Calculated properties

compound; system; method; remark; result
non-polar orthorhombic (Pbcn) HfO2 with Gd on 6.25% of the cation sites and compensating vacancies on 1.56% of the O sites; stress-free, one quasi-random Hf30Gd2O63 cell; r2SCAN+rVV10; -; volume per cation site 36.36 Å3
monoclinic (P21/c) HfO2 with Ti on 12.5% of the cation sites; clamped to the polar phase's (001) plane at -2% biaxial strain, in its own lowest orientation, one quasi-random Hf28Ti4O64 cell; DFT-LDA; not checked against measurements; "minimum pseudocubic lattice parameter 4.838 Å; intermediate pseudocubic lattice constant 5.053 Å; max(apc, bpc, cpc) 5.258 Å"
silicon dangling bond backed by one germanium, one oxygen and one silicon atom near the interface of HfO2/SiO2 on Si0.5Ge0.5(001) strained to the silicon lattice; 0.4 Å into the Si0.5Ge0.5 from interface 4, the lower (001) face of Si0.5Ge0.5 against SiO2, total charge 0, reaction: Si-H → bare Si + H in a nearby bond; r2SCAN meta-GGA; "one path at one site in one model; the bonds that change differ from those named; only H's modes are counted; the same calculation in HSE06 missed its lab check"; "zero-point energy contribution to the forward reaction barrier for hydrogen (¹H) -0.059 eV; change in forward barrier height due to zero-point energy, deuterated -0.042 eV; ΔZPE of the reverse barrier with hydrogen -0.069 eV; zero-point contribution to the barrier of the back reaction with deuterium -0.049 eV; ZPE correction to ΔE_rxn with ordinary hydrogen (protium) 0.010 eV; zero-point vibrational energy (ZPVE) correction to the energy of reaction, deuterium case 0.007 eV"
Ti(NH2)I + H → Ti(NH2) + HI reaction with all species adsorbed on N/Ti-terminated TiN(100); -; harmonic transition-state theory on rev-vdW-DF2; "this method missed its lab check on barriers; no saddle, and the path may rise further"; "base-10 logarithm of the per-site forward rate constant in s⁻¹ at 200 °C and unit coverages -14.5; base-10 logarithm of the per-site forward rate constant in s⁻¹ at 300 °C and unit coverages -9.4; base-10 logarithm of the per-site forward rate constant in s⁻¹ at 400 °C and unit coverages -5.9; log10 of the reverse rate constant in s⁻¹ at 300 °C, per site at unit coverages 13.1"
bare silicon (001) wafer surface, 2×1 reconstructed; reaction Ge2H6(g) → Ge2H5* + H* (dissociative adsorption) at the two atoms of one dimer (bare Si and bare Si), 2.36 nm² cell; r2SCAN+rVV10; this method missed its lab check on barriers; "ΔE‡ (from the adsorbed state) 0.29 eV; relative energy of the transition state (zero = separated reactants) -0.42 eV; activation energy of the reverse reaction 2.36 eV; overall activation energy, largest rise from any state to a later one 0.29 eV"
AlN in the amorphous state; reaction Al-N + HBr → Al-Br + H-N of one molecule with one Al-N bond, at one 2.06 Å bond picked as typical, with the attacked Al bonded to 4 N, and the leaving N to 5 Al at angles of 90°, 96°, 110° and 154° to the bond; r2SCAN+rVV10; "a learned potential made the glass; other bonds change too; the molecule falls apart with no barrier; the attacked bond doesn't fully break; includes a lasting rearrangement of the glass"; ZPE correction to ΔE_rxn (relative to the separated gas molecule and glass) 0.18 eV
reaction 13/2 [Al(N(CH3)2)3]2(g) + 12 Ti(CH3)Cl3(g) → Ti3Al(s) + 12 Al(N(CH3)2)2(CH3)(g) + 9 TiCl4(g) + 15/2 HN(CH3)2(g) + 15/2 CH3NCH2(g); -; r2SCAN+rVV10//rev-vdW-DF2; this method missed its lab check, putting depositions too far uphill; "ΔEel for the reaction 26.24 eV; reaction Gibbs energy at 200 °C with all gaseous species at partial pressures of 1 bar 10.01 eV; reaction Gibbs energy at 300 °C with all gaseous species at partial pressures of 1 bar 6.83 eV; reaction Gibbs energy at 400 °C with all gaseous species at partial pressures of 1 bar 3.69 eV"
beta-Si3N4 (0001) surface, 6.0 NH2/nm² + 6.0 NH/nm²; "reaction N-Hf(NMe2)3* + NH3 → N-Hf(NH2)(NMe2)2* + HNMe2 (co-reactant's ligand exchange; following N-H* + Hf(NMe2)4 → N-Hf(NMe2)3* + HNMe2; the grafted Hf is bonded to one NH and one NH2 of the surface), 1.50 nm² cell"; transition-state theory on RPBE//r2SCAN+rVV10; r2SCAN+rVV10 missed its lab check on barriers; "log10(k/s⁻¹) from the adsorbed state at 300 °C 7.1; log10(k/s⁻¹) from the adsorbed state at 400 °C 8.0"